DFT results

MnFeCo2 (No. 216) | r2SCAN | net moment 2.41 μB per atom
IrReO6 (No. 148) | r2SCAN | largest atomic moment 0.75 μB | magnetisation 0.24 T | size of the spin polarisation at Fermi level 76 % | lead of parallel spins over the best other order 39 meV per magnetic atom
Ni4MnO5 (No. 166), transition: Néel | PBE+U linear response, mean field | mean-field Néel temperature by linear response 383 K
Cs2Li2FeO4 (No. 12) | r2SCAN | largest atomic moment 2.82 μB | magnetisation 0.00 T | lead of parallel spins over the best other order -7 meV per magnetic atom